Simulation summary

formula	system	theory	remark	calculated change in the band gap on doping (between the host-like band edges) [eV]
Ga-substituted ZnO (P63mc, Zn-site dopant fraction 2.08%, dopant density 8.8×10²⁰ cm⁻³)	neutral dopants arranged periodically, fixed undoped r2SCAN cell, without spin-orbit interaction	TASK on r²SCAN geometries	the same calculation in HSE06 missed its lab check	-0.073
O-substituted GaN (P63mc, N-site dopant fraction 1.39%, dopant density 6.1×10²⁰ cm⁻³)	neutral dopants arranged periodically, fixed undoped r2SCAN cell, without spin-orbit interaction	r2SCAN meta-GGA	the same calculation in HSE06 missed its lab check	-0.066
β-Ga2O3:Sn (C2/m) with [Sn] = 3.2×10²¹ cm⁻³ (8.33% of the Ga sites)	periodically repeated neutral dopants, site with 6 O neighbors and point symmetry m, r2SCAN lattice constants of the pristine host, no SOC	r2SCAN meta-GGA	the same calculation in HSE06 missed its lab check	-0.151
SnO2 (P42/mnm) with Mo on 6.25% of the Sn sites (1.7×10²¹ cm⁻³)	periodic array of neutral dopants, at the undoped r2SCAN lattice, no spin-orbit coupling	LAK on r²SCAN geometries	the same calculation in HSE06 missed its lab check; other states lie between the host-like edges	0.214
4H-SiC:In (P63mc, [In] = 1.0×10²¹ cm⁻³, 2.08% of C sites)	uncharged dopants in a regular array, each on a hexagonal site next to 4 silicon atoms, r2SCAN lattice as before doping, 3m symmetry at the dopant, SOC ignored	TASK on r²SCAN geometries	not checked against measurements; another form is close in energy, and other methods may prefer it	0.189
F-43m phase of InAs with Ge-for-In substitution at 6.25% of the In positions (doping level 1.1×10²¹ cm⁻³)	periodically repeated neutral impurity, at the pure host's r2SCAN+rVV10 lattice constants, SOC not included	HSE06 on r²SCAN geometries	this method missed its lab check	-0.236
ZnO (P63mc) with Ga on 2.78% of the Zn sites (1.2×10²¹ cm⁻³)	periodic array of neutral dopants, at the undoped r2SCAN lattice, no spin-orbit coupling	HSE06 on r²SCAN geometries	this method missed its lab check	-0.174
hexagonal 2H-WSe2 (P63/mmc) with W sites 2% occupied by V (3.2×10²⁰ dopants/cm³)	bulk layered host at its undoped r2SCAN+rVV10 lattice constants, regularly spaced neutral dopants, without spin-orbit effects	LAK on r²SCAN+rVV10 geometries	the same calculation in HSE06 missed its lab check	-0.036